DFT results

Compound & Case & Method & Remark & Decadic logarithm of the uptake rate ratio r(W(110))/r(SiO$_{2}$) at 150 °C & Decadic logarithm of the uptake rate ratio r(W(110))/r(SiO$_{2}$) at 250 °C & Decadic logarithm of the uptake rate ratio r(W(110))/r(SiO$_{2}$) at 350 °C \\
\hline
clean W(110) surface versus an a-SiO$_{2}$ surface with 4.1 OH groups per nm² & initial uptake of (cyclopentadienyl)tris(dimethylamido)hafnium after the inhibitor aniline (100 Pa; a layer with a one-molecule gap in each cell wherever it stays), precursor partial pressure 10 Pa & transition-state theory on r2SCAN+rVV10 (no better than guessing on published processes) & this method missed its lab check on sticking probabilities; first steps on ideal surfaces, not a film's selectivity; one patch of a glass that a learned potential made; the slab has a lower form; this approach missed its lab check on selectivity; uptake on W(110) may be too high & 0.0 & 0.0 & 0.0 \\